| crystal | symmetry | theory | computed lowest direct bandgap [eV] |
|---|---|---|---|
| SrSnS3 | Pnma | DFT (PBE) | 1.073 |